DFT results

formula & symmetry & system & theory & work function Φ [eV] \\
\hline
hexagonal Tb6FeSb2 (0001) surface & P-62m, no. 189 & Tb3Fe-terminated, with Tb3Sb2 beneath & r²SCAN+rVV10 & 3.05 \\
WC-type ruthenium monoboride (0001) surface & - & terminated by a half layer of B, with Ru beneath & r2SCAN & 5.39 \\
tetragonal Mn5Sn7 (101) surface & I4mm, no. 107 & terminated by a half layer of Sn, with Mn beneath & r2SCAN & 4.38 \\
antiperovskite Mn3SnN (100) surface & - & Mn2N-terminated, with MnSn beneath & r2SCAN & 3.45 \\